DFT-r2SCAN predicts that a ZnRuTm(112) slab (Pnma) has a surface energy of 1.45 J m⁻².
r2SCAN+rVV10 predicts that the (111) surface of Sc6Ga2O (Fm-3m) has a surface energy of 1.38 J m⁻².
DFT-r2SCAN gives an In4GeS4(100) slab (Pa-3) a surface energy of 0.61 J m⁻².
DFT-r2SCAN gives an IrLa16Si11(210) slab (P-4) a surface energy of 1.02 J m⁻².
DFT-r2SCAN predicts that a LiNbO3-type magnesium titanate(10-14) slab (R3c) has a surface energy of 1.49 J m⁻².
DFT-r2SCAN predicts that a half-Heusler CoVSb(110) slab has a surface energy of 1.24 J m⁻².
DFT-r2SCAN predicts that a GaNi7Si16(100) slab (Fm-3m) (non-spin-polarized) has a surface energy of 1.13 J m⁻².
DFT-r2SCAN predicts that a RuNi3Si4(111) slab (Pm) (non-spin-polarized) has a surface energy of 1.97 J m⁻².
DFT-r2SCAN predicts that a Mo4TbNa5O16(110) slab (I41/a) has a surface energy of 0.59 J m⁻².
DFT-r2SCAN predicts that a calcium indate(100) slab (Fd-3m) (different surface termination) (remark: may be polar) has a surface energy of 1.61 J m⁻².
DFT-r2SCAN gives a Ru6Nb7B8(21-30) slab (P6/m) a surface energy of 3.25 J m⁻².
r2SCAN+rVV10 predicts that a half-Heusler SnPdZr(331) slab (remark: may be polar) has a surface energy of 2.12 J m⁻².
DFT-PBEsol predicts that a Rh4NaAs12(301) slab (Im-3) has a surface energy of 1.15 J m⁻².
r2SCAN+rVV10 gives a WTa(010) slab (Cmmm) a surface energy of 3.29 J m⁻².
DFT-r2SCAN predicts that a Fe3MnNb2(11-22) slab (P63/mmc) has a surface energy of 2.57 J m⁻².
r2SCAN+rVV10 gives a CrP2O7(12-1) slab (P21) (remark: may be polar) a surface energy of 0.97 J m⁻².
DFT-r2SCAN predicts that an Al4Ag8Tb(112) slab (I4/mmm) has a surface energy of 0.91 J m⁻².
DFT-r2SCAN gives an InHg2AgS4(20-1) slab (Cm) a surface energy of 0.25 J m⁻².
DFT-PBEsol gives the (001) surface of NdZrSb (I4/mmm) a surface energy of 0.82 J m⁻².
DFT-r2SCAN gives a Mn2ZnTe4(210) slab (Fd-3m) a surface energy of 0.39 J m⁻².
r2SCAN+rVV10 predicts that the (111) surface of Rb2AgErCl6 (Fm-3m) (remark: may be polar) has a surface energy of 0.52 J m⁻².
DFT-r2SCAN predicts that the (130) surface of Lu15BiO16Se8 (Cm) has a surface energy of 0.87 J m⁻².
r2SCAN+U predicts that a Mn2Li2Si4O11(011) slab (P-1) has a surface energy of 0.83 J m⁻².
DFT-r2SCAN gives the (103) surface of Cu2AlBS4 (I-4) a surface energy of 0.67 J m⁻².
rev-vdW-DF2 gives a tantalum triselenide(20-1) slab (P21/m) a surface energy of 0.29 J m⁻².
DFT-r2SCAN predicts that a Hf2RbSe6(011) slab (Immm) has a surface energy of 0.20 J m⁻².
DFT-r2SCAN predicts that the (103) surface of NdCu2Si2 (I4/mmm) has a surface energy of 1.35 J m⁻².
r2SCAN+rVV10 predicts that the (10-11) surface of Nb2PdTe6 (P-31m) (remark: perhaps lowered by a distortion) has a surface energy of 0.34 J m⁻².
r2SCAN+U+rVV10 predicts that the (023) surface of MnV2O5 (Cmcm) has a surface energy of 0.95 J m⁻².
DFT-r2SCAN gives the (001) surface of Cs12PbHg11Sb12Se36 (Cm) (remark: perhaps lowered by a distortion) a surface energy of 0.21 J m⁻².
DFT-r2SCAN gives a V8MnCa7O16(12-1) slab (C2) (remark: may be polar) a surface energy of 1.03 J m⁻².
DFT-r2SCAN gives a β-Mn-type Al2Mo3C(111) slab a surface energy of 2.32 J m⁻².